compound; symmetry; method; largest thickness-shear coupling k² [%]; maximum effective transverse piezoelectric coefficient e_31,f [C/m2]; maximum piezoelectric energy-harvesting figure of merit (FOM) [GPa]
Ti2O2F3; Cc; r²SCAN+U and HSE06; 3.3; 0.70; 1.9
Te2SO7; Pmn21; r²SCAN+rVV10 and r²SCAN; 1.4; 0.36; 1.1
sulvanite-type Cu3TaSe4; P-43m; DFT-r2SCAN; 1.0; 0.14; 0.3
orthorhombic InB4O7; #31; r²SCAN and HSE06; 16.8; 1.78; 17.7
MgCdSe2; Cm; r²SCAN+rVV10 and r²SCAN; 3.4; 0.27; 1.0
hexagonal KZnSb; #187; r²SCAN+rVV10 and r²SCAN; 0.7; 0.23; 0.39
monoclinic Zr2TiSnO8; #3; DFT-r2SCAN; 10.4; 1.29; 7.9
monoclinic ZnGa2Te2Se2; #5; r²SCAN+rVV10 and r²SCAN; 0.5; 0.10; 0.09
ZnS; P63mc; DFT-r2SCAN; 0.3; 0.14; 0.25
monoclinic Cu2CdSiSe2S2; #5; DFT-r2SCAN; 1.6; 0.26; 0.7
MgZn3Te4; I-42m; r²SCAN+rVV10 and r²SCAN; 0.0; 0.01; 0
hexagonal Sm3WO6(BO3); #173; DFT-r2SCAN; 3.8; 0.51; 2.0
orthorhombic SrHgGeSe4; #40; r²SCAN+rVV10 and r²SCAN; 0.6; 0.16; 0.21
Zn2MoO4(TeO3); P21; DFT-r2SCAN; 3.1; 0.49; 2.8
monoclinic AgCdInS3; #8; r²SCAN+rVV10 and r²SCAN; 8.5; 0.47; 2.6
tetragonal Ti3Ni4Sb4; #121; DFT-r2SCAN; 1.0; 0.43; 0.83